| Crystal | Symmetry | Case | Method | Remark | Result |
|---|---|---|---|---|---|
| Mg3CdZn4O8 | Pm | +1.5% biaxial strain in the (001) plane | PBE | - | average volume per atom 13.0 Å3/atom |
| trigonal Mg₃CdZn₂O₆ | P3m1, trigonal | uniaxially strained by +1% along [11-20] | PBE | - | average volume per atom 13.0 Å3/atom |
| orthorhombic Ta₃VSe₁₀ | Amm2, orthorhombic | at p = 0.5 GPa | r2SCAN | - | average volume per atom 31.6 Å3/atom |
| rhombohedral KLiNb₂O₆ | R3, rhombohedral | - | PBE | doubtful | average nearest-neighbor distance at the 6-coordinate K site 2.752 Å |
| monoclinic LaYTa₂O₈ | C2, monoclinic | +1.5% (001) biaxial strain, out-of-plane dimension fixed | SevenNet-0 (machine-learned potential) | - | strain energy 5.047 meV atom⁻¹; average in-plane stress (tensile positive) 3.855 GPa |
| BaSnHf2O6 | P4/mmm | - | PBE | doubtful: it includes the strain energy of another functional's geometry | E_f -2.95 eV/atom |
| trigonal CdHgZnSe₃ | P3m1, trigonal | - | PBE | - | compression modulus 47 GPa |
| perovskite rubidium trifluoromanganate | - | - | PET-OMat-S+D3(BJ) (machine-learned potential) | - | average volume per atom 15.7 Å3/atom |
| monoclinic ScAlN₂O₈ | C2, monoclinic | - | SCAN | doubtful | mh* (harmonic average over directions) 4.787 m_0 |
| VPt2Se4Te2 | C2/m | - | vdW-DF | - | calculated band gap 0.00 eV |
| Ru7Co | Amm2 | -0.5% uniaxial strain along [001] | PET-OMat-S (machine-learned potential) | - | strain energy 0.407 meV atom⁻¹; uniaxial stress σ (positive in tension) -2.042 GPa |
| rhombohedral CdZnSi₂O₆ | R3, rhombohedral | +4.5% (0001) biaxial strain, out-of-plane dimension fixed | r2SCAN | doubtful | mh* (harmonic average over directions) 2.350 m_0 |